Calculated properties

Formula; Symmetry; System; Method; Remark; Lowest zone-centre optic mode frequency (negative when imaginary) [cm-1]
GeSb2SeTe3; -; freestanding sheet; optB88-vdW; -; 25.95
AlB5As6; P-62m; -; GFN1-xTB (tight binding); doubtful: it relaxed to a cell whose proportions differ from the given one's by over 8%; -262.9